crystal	space group	method	G-modulus [GPa]	elastic modulus (E) [GPa]	Poisson's ratio	theoretical density [g/cm^3]	inverse volume compressibility [GPa]	A$_{U}$
VNiB$_{3}$	Cmcm	r2SCAN	186	460	0.23	6.02	285	0.13
Ba$_{7}$Ge$_{6}$	Pnma	r2SCAN	17.7	43.7	0.24	5.06	27.1	0.33
MgAgAl$_{2}$	Cmcm	r2SCAN	35.7	93.2	0.31	4.24	80.0	0.88
Ag$_{2}$CuMnO$_{4}$	P2/m	r2SCAN+U	35.9	99.2	0.38	6.90	125	8.0
LaPdPtGe$_{2}$	P4/nmm	r2SCAN	44.7	120	0.34	9.99	128	0.45
La$_{3}$Ga$_{2}$	C2/c	r2SCAN	21.9	57.2	0.31	6.54	48.7	1.2
Zr$_{2}$Pd$_{2}$Ag	P4/mbm	r2SCAN	44.8	121	0.35	8.90	138	0.24
Sr2CoUO6	P21/c	r2SCAN+U	49.8	132	0.33	6.82	126	0.10